First-principles data

formula, space group, system, functional, "H adsorption energy from a machine-learned potential (geometry optimized with that potential, not DFT) [eV]", "C adsorption energy from a machine-learned potential (geometry optimized with that potential, not DFT) [eV]", "ΔE_H* − ΔE_C* (ML potential, geometry relaxed by the same potential and not by DFT) [eV]"
La-Ni-Sn compound La5Ni2Sn, I4/mcm, (1 1 2) surface plane, "learned potential, on a structure that it relaxed and DFT didn't", -0.83, 1.12, -1.96